Simulation summary

Crystal	Space group	System	Functional	Remark	Result
alpha-Al₂O₃	R-3c	Y replacing Al complexed with Zn replacing Al, charge +1, spin 1, about C1 symmetry, nucleus: O with 2 Al at 1.89 to 1.91 Å, 1 Zn at 2.05 Å and 1 Y at 2.12 Å, 2.61 Å from the atom with the most spin	HSE06	-	isotropic ¹⁷O hyperfine coupling a -31.3 MHz; axial ¹⁷O hyperfine coupling b (A∥ = a + 2b) -18.3 MHz; net spin on the atom (in its Voronoi cell) 0.237 electrons; net s spin on the atom (in its PAW sphere) 0.009 electrons; net p spin on the atom (in its PAW sphere) 0.208 electrons
monoclinic ZrO₂	P2₁/c	Si replacing Zr complexed with an O monovacancy, charge +1, spin 1/2, on the O site with 3 Zr at a mean 2.09 Å, about C1 symmetry, nucleus: O with 3 Zr at 2.05 to 2.13 Å, 3.49 Å from the atom with the most spin	r2SCAN on HSE06 geometries	this charge is never the stable one; in a test radical the isotropic part was over 25% off the all-electron value	isotropic ¹⁷O hyperfine coupling a -11.5 MHz; axial ¹⁷O hyperfine coupling b (A∥ = a + 2b) -3.66 MHz
o-HfO₂	Pca2₁	N replacing O complexed with N replacing O, charge +3, spin 1/2, on the O site with 3 Hf at a mean 2.10 Å and the O site with 4 Hf at a mean 2.18 Å, about C1 symmetry, nucleus: O with 3 Hf at 2.02 to 2.10 Å, 2.87 Å from the atom with the most spin	PBEsol on HSE06 geometries	the electron may be partly the host's own	isotropic ¹⁷O hyperfine coupling a -6.53 MHz; axial ¹⁷O hyperfine coupling b (A∥ = a + 2b) -2.66 MHz; net spin on the atom (in its Voronoi cell) 0.017 electrons
ordered Hf₀.₅Zr₀.₅O₂	Pc	La replacing Hf complexed with an O monovacancy, polar orthorhombic phase, Hf and Zr in alternate (001) planes, charge -2, spin 1/2, on the O site with 2 Hf and 1 Zr at a mean 2.11 Å, about C1 symmetry, nucleus: O with 2 Hf at 2.06 to 2.16 Å and 1 Zr at 2.12 Å, 4.78 Å from the atom with the most spin	DD-PBE0 on HSE06 geometries	-	isotropic ¹⁷O hyperfine coupling a -7.95 MHz; axial ¹⁷O hyperfine coupling b (A∥ = a + 2b) -2.06 MHz; quadrupole coupling eQVzz/h of ¹⁷O 1.15 MHz; net spin on the atom (in its Voronoi cell) 0.025 electrons